Simulation summary

Compound & Symmetry & System & Method & Remark & Result \\
\hline
orthorhombic CaGe & No. 63 & r2SCAN cell and atomic positions, with b > a > c & r2SCAN+SOC + Boltzmann transport with a constant mean free path & the same calculation in r2SCAN missed its lab check; the mean Hall coefficient's sign depends on the scattering that is assumed; so anisotropic that a polycrystal's value can lie far from the mean & normal Hall coefficient at 295 K (low field along a, negative for n-type conduction) -11.9 ×10⁻¹⁰ m³/C; ordinary R_H (B ∥ b, B → 0, 295 K) 5.54 ×10⁻¹⁰ m³/C; ordinary Hall resistivity per unit field ρ_H/B at 295 K for weak B along c (negative for electron-like conduction) -3.19 ×10⁻¹⁰ m³/C; ordinary R_H at 295 K (low-field limit, directional average, negative if electron-like) -3.20 ×10⁻¹⁰ m³/C \\
D022 TaNi3 & No. 139 & - & PBEsol + Boltzmann transport with electron-phonon scattering & the same calculation in r2SCAN missed its lab check on Hall coefficients for a constant mean free path & normal Hall coefficient at 295 K (low field along a, negative for n-type conduction) 1.78 ×10⁻¹⁰ m³/C; ordinary Hall resistivity per unit field ρ_H/B at 295 K for weak B along c (negative for electron-like conduction) 1.51 ×10⁻¹⁰ m³/C; ordinary R_H at 295 K (low-field limit, directional average, negative if electron-like) 1.70 ×10⁻¹⁰ m³/C; phonon-limited Hall mobility at 295 K from direction-averaged transport coefficients 18 cm² V⁻¹ s⁻¹ \\
Y2Ni2Ga & Immm & r2SCAN structure, axes a < b < c & r2SCAN + Boltzmann transport with a constant relaxation time & this method missed its lab check on Hall coefficients for a constant mean free path; a component's sign depends on the scattering that is assumed; so anisotropic that a polycrystal's value can lie far from the mean & normal Hall coefficient at 295 K (low field along a, negative for n-type conduction) -0.648 ×10⁻¹⁰ m³/C; ordinary R_H (B ∥ b, B → 0, 295 K) 3.81 ×10⁻¹⁰ m³/C; ordinary Hall resistivity per unit field ρ_H/B at 295 K for weak B along c (negative for electron-like conduction) 3.74 ×10⁻¹⁰ m³/C; ordinary R_H at 295 K (low-field limit, directional average, negative if electron-like) 2.30 ×10⁻¹⁰ m³/C \\
tetragonal BaAg2Sn2 & No. 139 & r2SCAN-relaxed structure & LAK + Boltzmann transport with a constant mean free path & the same calculation in r2SCAN missed its lab check & normal Hall coefficient at 295 K (low field along a, negative for n-type conduction) 0.908 ×10⁻¹⁰ m³/C; ordinary Hall resistivity per unit field ρ_H/B at 295 K for weak B along c (negative for electron-like conduction) -0.356 ×10⁻¹⁰ m³/C; ordinary R_H at 295 K (low-field limit, directional average, negative if electron-like) 0.486 ×10⁻¹⁰ m³/C \\
hexagonal Ti2P & No. 189 & r2SCAN-relaxed structure & r2SCAN + Boltzmann transport with a constant relaxation time & this method missed its lab check on Hall coefficients for a constant mean free path & normal Hall coefficient at 295 K (low field along a, negative for n-type conduction) -1.57 ×10⁻¹⁰ m³/C; ordinary Hall resistivity per unit field ρ_H/B at 295 K for weak B along c (negative for electron-like conduction) -2.31 ×10⁻¹⁰ m³/C; ordinary R_H at 295 K (low-field limit, directional average, negative if electron-like) -1.82 ×10⁻¹⁰ m³/C \\
hexagonal SrPt3Al2 & No. 191 & r2SCAN-relaxed structure & PBEsol + Boltzmann transport with a constant relaxation time & the same calculation in r2SCAN missed its lab check on Hall coefficients for a constant mean free path; so anisotropic that a polycrystal's value can lie far from the mean & normal Hall coefficient at 295 K (low field along a, negative for n-type conduction) -0.224 ×10⁻¹⁰ m³/C; ordinary Hall resistivity per unit field ρ_H/B at 295 K for weak B along c (negative for electron-like conduction) -2.79 ×10⁻¹⁰ m³/C; ordinary R_H at 295 K (low-field limit, directional average, negative if electron-like) -1.08 ×10⁻¹⁰ m³/C \\
orthorhombic ScPdZn & No. 63 & structure optimized with r2SCAN, axes chosen so that b > c > a & r2SCAN + Boltzmann transport with a constant mean free path & this method missed its lab check; the mean Hall coefficient's sign depends on the scattering that is assumed; the bands' parts of the mean Hall coefficient nearly cancel, so unequal scattering could change even its sign & normal Hall coefficient at 295 K (low field along a, negative for n-type conduction) 0.210 ×10⁻¹⁰ m³/C; ordinary R_H (B ∥ b, B → 0, 295 K) 0.499 ×10⁻¹⁰ m³/C; ordinary Hall resistivity per unit field ρ_H/B at 295 K for weak B along c (negative for electron-like conduction) -0.040 ×10⁻¹⁰ m³/C; ordinary R_H at 295 K (low-field limit, directional average, negative if electron-like) 0.223 ×10⁻¹⁰ m³/C \\
hexagonal LuPdAl & No. 189 & r2SCAN-relaxed structure & r2SCAN + Boltzmann transport with a constant mean free path & this method missed its lab check; the bands' parts of the mean Hall coefficient nearly cancel, so unequal scattering could change even its sign; so anisotropic that a polycrystal's value can lie far from the mean & normal Hall coefficient at 295 K (low field along a, negative for n-type conduction) 0.696 ×10⁻¹⁰ m³/C; ordinary Hall resistivity per unit field ρ_H/B at 295 K for weak B along c (negative for electron-like conduction) 0.496 ×10⁻¹⁰ m³/C; ordinary R_H at 295 K (low-field limit, directional average, negative if electron-like) 0.629 ×10⁻¹⁰ m³/C \\